Simulation summary

ordered Cd0.5Hg0.5S in P4/mmm, fixed MgHgS2 cell by PBE => bulk modulus 90 GPa
In2GaP2As in P3m1, fixed In2GaP2Sb cell by PBEsol => bulk modulus 46 GPa
BaCaPd4Bi4 in I4/mmm by PET-OMAD-S (machine-learned potential) => bulk modulus 59 GPa
MoCo3 in Pm-3m by PBEsol => bulk modulus 288 GPa